Simulation summary

compound & case & method & remark & length of the shortest hafnium–oxygen bond [Å] & largest bond length d(Hf–O) [Å] & length of the shortest hafnium–fluorine bond [Å] & largest bond length d(Hf–F) [Å] & surface–adsorbate Hf–O bond length [Å] \\
\hline
fluorinated monoclinic HfO2(-111), with 18.3 F per nm² & surface Hf atom (bonded to 3 O and 4 F, and to O of the adsorbate; 2.1 Å below the adsorbate-free surface's top heavy atom) beside intact adsorbed hexafluoroacetylacetone (enol), coverage 0.76 per nm² & r2SCAN+rVV10 & the surface is metastable, as it has a lower form; a bond of the surface opens & 1.95 & 2.29 & 2.05 & 2.43 & 2.29 \\